DFT results

When a neutral vacant tantalum site (Va_Ta) (site 2 of 3) in rhombohedral VTa3NbC5 [R3m] (40-site supercell) is calculated with r²SCAN, the mean outward relaxation of the nearest neighbours around the defect is 0.029 Å and the greatest distance moved by any host atom is 0.154 Å. We ran r²SCAN on a neutral vacant niobium site (VNb) (site 4 of 5) in orthorhombic ordered Nb3In0.25Al0.75 [Pmmm] (32-site supercell) and found that its mean outward relaxation of the nearest neighbours around the defect is -0.020 Å and its greatest distance moved by any host atom is 0.145 Å.